When the reaction N-H* + SiPh(OMe)3 → N-SiPh(OMe)2* + MeOH (SiPh(OMe)3 = trimethoxy(phenyl)silane) on a-Si3N4 surface bearing 4.3 NH2 groups and 4.3 NH groups per nm² (slab cell with a surface area of 1.16 nm²) is calculated with r2SCAN+rVV10 (remark: one patch of a glass that a learned potential made; the slab has a lower form), the Bader net atomic charge of the reacting N at the saddle point is -2.24 e, the Bader net atomic charge of the reacting H at the saddle point is 0.55 e, the Bader net atomic charge of the reacting Si at the saddle point is 3.20 e and the Bader net atomic charge of the reacting O at the saddle point is -1.27 e.